Calculated properties

Ru3WO8 (space group Pmmm), +1% (001) biaxial strain, out-of-plane dimension fixed; DFT (LDA); DOS near E_F (about ±0.4 eV): 0.715 states/eV per atom; energy relative to the unstrained structure: 5.017 meV atom⁻¹; average in-plane normal stress (+ tensile, − compressive): 7.344 GPa